According to r2SCAN+rVV10, the reaction O-H* + HfCl4 → O-HfCl3* + HCl at a full inhibitor layer of pivalic acid (bound by tBuCOOH + OH* → C5H9O2* + H2O; 2.8 per nm²), less one molecule per cell, on a-SiO₂ slab with 4.1 surface OH per nm² (in-plane cell area 1.45 nm²) (remark: not checked against measurements; one patch of a glass that a learned potential made; the slab has a lower form) has a transition-state energy relative to the separated reactants of -0.65 eV, a transition-state energy relative to the adsorbed state of 0.54 eV, an increase in TS energy caused by the inhibitor, relative to the uninhibited surface, each at its best site of 0.09 eV, a reaction energy from the separated reactants to the adsorbed products of -1.00 eV and a reaction energy between isolated reactants and isolated products of -0.54 eV.